CsBr(110)/SiC(110) [F$\bar{4}$3m] heterostructure
functional: r2SCAN+rVV10 with HSE06 band edges
ΔE$_v$ (CsBr relative to SiC): -2.10 eV
ΔE$_c$ (CsBr relative to SiC): 1.25 eV

cubic TaN(100) on Si$_2$N$_2$O(010)
functional: r2SCAN+rVV10
remark: this method failed a lab check: work of separation
work of separation W$_{sep}$: 2.35 J/m^2

Pna21 MgGeN2(010) on Pmc21 AlInN2(100) [wurtzite (11-20)], fit 3
functional: r2SCAN+rVV10
work of separation W$_{sep}$: 3.93 J/m^2
shortest interatomic distance across the interface: 1.90 Å
interface dipole Δ: -0.712 eV

PbY$_2$TiTa$_2$O$_{12}$ [P$\bar{1}$, No. 2]
functional: r2SCAN
crystallographic density D$_x$: 7.42 g/cc
formation energy ΔE$_{cp}$ relative to the most competing phases: 26 meV/atom
atomization energy per atom: 6.72 eV per atom

CoPt(001) on ZrS$_2$(0001)
functional: r2SCAN+rVV10
remark: this method failed a lab check: work of separation
work of separation W$_{sep}$: 1.60 J/m^2

Ti$_2$TaGeC$_2$ [P6$_3$/mmc, No. 194]
functional: r2SCAN
magnetic moment per atom: 0.00 Bohr magnetons per atom

MoP(10$\bar{1}$0) on KCl(100)
functional: r2SCAN+rVV10
shortest interatomic distance across the interface: 3.69 Å
interface dipole Δ: 0.375 eV

F-43m ZnTe(110) on Pnnm FeSe2(010)
functional: r2SCAN+rVV10
work of separation W$_{sep}$: 0.369 J/m^2
shortest interatomic distance across the interface: 2.50 Å
interface dipole Δ: -0.324 eV

Tl$_3$Ga$_5$O$_{12}$ [Pc, No. 7]
functional: r2SCAN+rVV10
bulk modulus B$_0$: 120 GPa

W$_2$C(111) on Mo$_2$C(111)
functional: r2SCAN+rVV10
work of separation W$_{sep}$: 6.90 J/m^2
shortest interatomic distance across the interface: 2.08 Å
interfacial contact potential: 0.308 eV

Hf$_3$Al$_3$C$_5$(0001) on CaS(100), coincidence cell 2
functional: r2SCAN+rVV10
shortest interatomic distance across the interface: 2.50 Å
interface dipole Δ: 1.77 eV

PrOCl(001) on orthorhombic CsPbBr$_3$(010)
functional: r2SCAN+rVV10
work of separation W$_{sep}$: 0.380 J/m^2
shortest interatomic distance across the interface: 2.89 Å
interface dipole Δ: 0.402 eV